{"compound": "Y2PTe2S", "space_group": "P-3m1", "method": "DFT-PBEsol", "formation energy per atom [eV atom⁻¹]": -1.01}